Computed values

1. Y3In3ZrSe8 (space group R-3m): r2SCAN+rVV10 E(VB) − E(VB−1) 0.78 eV